DFT results

| Crystal | System | Method | Remark | Result |
|---|---|---|---|---|
| amorphous HfF4 model | reaction Hf* + 4 F* + 3 HCOOH(g) → Hf vacancy + HfF(HCOO)3(g) + 3 HF(g) at a top Hf atom (originally bonded to 6 F), surface unit cell of 1.39 nm² | HSE06-D3(BJ)//r2SCAN+rVV10 | r2SCAN+rVV10 missed its lab check on which materials etch; one site of one small amorphous model | overall reaction energy per atom removed 3.20 eV |
| non-crystalline In-Zn oxide of metal composition In:Zn = 1:1 | O atom (bonded to 2 In and 1 Zn; 3.99 Å from the defect) at an O vacancy (charge +2; the missing O was bonded to 2 In and 1 Zn; nearest metals In at 2.0 Å, In at 2.1 Å, Zn at 2.8 Å, Zn at 3.3 Å and Zn at 3.5 Å) | r2SCAN meta-GGA | not checked against measurements; a learned potential made the glass; without the cell's charged background, about 0.2 eV higher per unit of positive charge; with the core hole its sign may differ | initial-state O 1s binding-energy shift (relative to its element's mean in the defect-free film) -0.08 eV; initial-state O 1s binding-energy shift (relative to the same atom without the defect) 0.26 eV |